DFT results

When a 2D sheet of ordered InGa0.5Al0.5Se3 in #8 (number of layers: 2) is calculated with rSCAN, the theoretical smallest direct gap is 1.418 eV.
When a (11-20) film of LaLuO3 (about 8 Å thick (on the ordered crystal's own axes)) is calculated with HSE06@PBE, the theoretical smallest direct gap is 4.647 eV.
As measured, bulk ZnTe (sphalerite, F-43m) has a band gap of 2.2 eV. When the (110) surface of ZnTe in F-43m (10.6 Å film) is calculated with DFT (r2SCAN), the theoretical smallest direct gap is 2.392 eV.
We ran HSE06@PBE on ordered W0.5Mo0.5Te2 in #59 and found that its theoretical smallest direct gap is 1.285 eV.
We ran DFT (LDA) on a (11-20)-oriented ScInO3 surface in #161 (slab thickness = 10.7 Å) and found that its theoretical smallest direct gap is 2.353 eV.
When a film, in (110) orientation, of HfSnS4 (t_film ≈ 8 Å, surface ∥ parent {100}_cubic, outermost S → Te) is calculated with HSE06@PBE, the theoretical smallest direct gap is 1.064 eV.
We ran HSE06+D3(BJ) on a (11-20)-oriented ordered Cd0.5Zn0.5O surface in #156 (slab thickness = 10.1 Å) and found that its theoretical smallest direct gap is 2.019 eV.
When a (11-20)-oriented ordered Cd0.5Hg0.5Se surface in #156 (slab thickness = 6.6 Å) is calculated with hybrid DFT (HSE06), the theoretical smallest direct gap is 2.117 eV.